DFT results

When KI (100) covered by ferroelectric orthorhombic ZrO2 (110), fit 2 is calculated with r²SCAN+rVV10, the work of separation per unit area is 0.762 J/m², the d_min (film–substrate) is 2.58 Å and the dipole potential step across the interface is 0.325 eV.